r2SCAN+rVV10 gives K at an interstitial site in ordered Mg₀.₇₅Zn₀.₂₅Te [P4̄3m] a voltage for one added K atom of -0.89 V and a volume that one added K atom takes up of 32.7 Å³.